When gaseous GeCl3(Me-amd) (name: trichloro(N,N'-dimethylacetamidinato)germane) is calculated with ωB97M-V without VV10//ωB97X-D3(BJ) (remark: not checked against measurements), the mean static electronic polarizability is 20.3 Å³.

When gaseous GaHI (name: hydridoiodogallium) is calculated with ωB97M-V without VV10//ωB97X-D3(BJ) (remark: not checked against measurements), the mean static electronic polarizability is 10.8 Å³.

When gaseous ZrF4(thf) (name: tetrafluoro(tetrahydrofuran)zirconium) is calculated with ωB97M-V without VV10//ωB97X-D3(BJ) (remark: not checked against measurements), the mean static electronic polarizability is 12.8 Å³.

When gaseous MoMe (name: methylmolybdenum) is calculated with ωB97M-V without VV10//ωB97X-D3(BJ) (remark: not checked against measurements), the mean static electronic polarizability is 12.1 Å³.

We ran ωB97M-V without VV10//ωB97X-D3(BJ) on gaseous PCl2(NHMe) (name: dichloro(methylamino)phosphine) (remark: not checked against measurements) and found that its mean static electronic polarizability is 11.3 Å³.

We ran ωB97M-V without VV10//ωB97X-D3(BJ) on gaseous Al(OH)3 (name: trihydroxoaluminium) (remark: not checked against measurements) and found that its mean static electronic polarizability is 5.23 Å³.

We ran ωB97M-V without VV10//ωB97X-D3(BJ) on gaseous BCl3(thf) (name: trichloro(tetrahydrofuran)boron) (remark: not checked against measurements) and found that its mean static electronic polarizability is 15.7 Å³.

When gaseous NiCp(OH) (name: (cyclopentadienyl)(hydroxo)nickel) is calculated with ωB97M-V without VV10//ωB97X-D3(BJ) (remark: not checked against measurements), the mean static electronic polarizability is 12.1 Å³.